Computed values

GaBNP (#156) was studied in WC, where its lowest optical phonon at the zone centre (negative if imaginary) equals 153.1 cm⁻¹.
Within DFT (PBE), Zr₂NbO₆ (#164) is found to have a lowest optical phonon at the zone centre (negative if imaginary) of 101.1 cm⁻¹.
Within AM05, SiGe (#51) (-1% biaxial strain in the (010) plane) is found to have a lowest optical phonon at the zone centre (negative if imaginary) of 92.85 cm⁻¹.
Within CHGNet 0.3.0 (machine-learned potential), ThRu2 (Fd-3m) is found to have a lowest optical phonon at the zone centre (negative if imaginary) of -92.09 cm⁻¹.
Within DFT (PBEsol), HfSiC₂ (#186) is found to have a lowest optical phonon at the zone centre (negative if imaginary) of 45.45 cm⁻¹.
marcasite-type RuAs2 (Pnnm) was studied in PET-MAD-S 1.6+D3(BJ) (machine-learned potential), where its lowest optical phonon at the zone centre (negative if imaginary) equals 131.6 cm⁻¹.
heazlewoodite (Ni₃S₂) was studied in MACE-MPA-0 (machine-learned potential), where its lowest optical phonon at the zone centre (negative if imaginary) equals 147.2 cm⁻¹.
CsCl-type AlRu (-1.2% biaxial strain in the (001) plane) was studied in DFT (PBEsol), where its lowest optical phonon at the zone centre (negative if imaginary) equals 328.6 cm⁻¹.
CsBa2AsBr2 (P-6m2) (+1.5% biaxial strain in the (0001) plane, other dimensions held) was studied in DFT (PBE), where its lowest optical phonon at the zone centre (negative if imaginary) equals 25.54 cm⁻¹.
Within PET-OMat-S (machine-learned potential), Cd₂SeTe (#156) (-0.8% biaxial strain in the (0001) plane) is found to have a lowest optical phonon at the zone centre (negative if imaginary) of 30.87 cm⁻¹.
Within PET-OMat-S (machine-learned potential), Al₆Cu₂Mo₂Ta (#8) is found to have a lowest optical phonon at the zone centre (negative if imaginary) of 83.75 cm⁻¹.
Within DFT (PBE), rock-salt SnSe (-1.5% uniaxial strain along [001]) is found to have a lowest optical phonon at the zone centre (negative if imaginary) of -27.28 cm⁻¹.
IrW₂NbO₈ (#65) was studied in PET-OMAD-S (machine-learned potential), where its lowest optical phonon at the zone centre (negative if imaginary) equals -64.06 cm⁻¹.
Ga₄PAs₃ (#25) (on the lattice of Al4PAs3) was studied in MACE-MPA-0 (machine-learned potential), where its lowest optical phonon at the zone centre (negative if imaginary) equals 73.74 cm⁻¹.
Within EAM (force field), epsilon-Fe (-3% uniaxial strain along [11-20]) is found to have a lowest optical phonon at the zone centre (negative if imaginary) of 78.17 cm⁻¹.
Within r2SCAN meta-GGA, Sr2CaGa3Sn3H3 (R3) (on the lattice of Sr2CaGa3Ge3H3) is found to have a lowest optical phonon at the zone centre (negative if imaginary) of 78.02 cm⁻¹.
Within AM05, wurtzite AlAs (-3% biaxial strain in the (10-10) plane) is found to have a lowest optical phonon at the zone centre (negative if imaginary) of 59.08 cm⁻¹.
Cs2ClBr (P4/mmm) (+1.2% biaxial strain in the (001) plane) was studied in DFT-LDA, where its lowest optical phonon at the zone centre (negative if imaginary) equals 42.52 cm⁻¹.
Within Stillinger-Weber (force field), HgCdSSe (#160) (-2% biaxial strain in the (0001) plane) is found to have a lowest optical phonon at the zone centre (negative if imaginary) of 64.92 cm⁻¹.
Within MACE-MPA-0 (machine-learned potential), Zn₄ZrP₂Bi₂ (#123) is found to have a lowest optical phonon at the zone centre (negative if imaginary) of 22.70 cm⁻¹.
ZnMg₃O₄ (#65) was studied in PBE+D3(BJ), where its lowest optical phonon at the zone centre (negative if imaginary) equals 152.7 cm⁻¹.
Within MACE-MPA-0 (machine-learned potential), SnRuPb₂O₆ (#123) is found to have a lowest optical phonon at the zone centre (negative if imaginary) of -88.16 cm⁻¹.
FeS (P4/nmm) (+1.6% biaxial strain in the (001) plane) was studied in PBE+D3(BJ), where its lowest optical phonon at the zone centre (negative if imaginary) equals 248.4 cm⁻¹.
Within MACE-MPA-0 (machine-learned potential), NbHf₂TiSi₄ (#47) is found to have a lowest optical phonon at the zone centre (negative if imaginary) of -88.70 cm⁻¹.
Within r2SCAN meta-GGA, PbSnSe₂ (#166) is found to have a lowest optical phonon at the zone centre (negative if imaginary) of -31.28 cm⁻¹.
Within DFT (PBEsol), BiCa₃Cl₃ (#221) is found to have a lowest optical phonon at the zone centre (negative if imaginary) of 40.13 cm⁻¹.
Within PBE+D3, ZnTe (P6222) (remark: doubtful: the result may have an error that comes from the set-up or the analysis) is found to have a lowest optical phonon at the zone centre (negative if imaginary) of 74.77 cm⁻¹.
Within WC, Pb2SSe (P4/mmm) (+3% uniaxial strain along [001]) is found to have a lowest optical phonon at the zone centre (negative if imaginary) of -49.60 cm⁻¹.
CsCl-type RuTi (+3% uniaxial strain along [001]) was studied in DFT-LDA, where its lowest optical phonon at the zone centre (negative if imaginary) equals 218.7 cm⁻¹.
MoW₂N₃ (#187) (+2% biaxial strain in the (0001) plane) was studied in PET-MAD-S 1.6 (machine-learned potential), where its lowest optical phonon at the zone centre (negative if imaginary) equals 58.36 cm⁻¹.
Within DFT (PBEsol), Cd₂SbBr (#156) is found to have a lowest optical phonon at the zone centre (negative if imaginary) of 19.52 cm⁻¹.
ZnMnOS (#156) (-2.25% uniaxial strain along [0001]) was studied in DFT (PBE), where its lowest optical phonon at the zone centre (negative if imaginary) equals 74.77 cm⁻¹.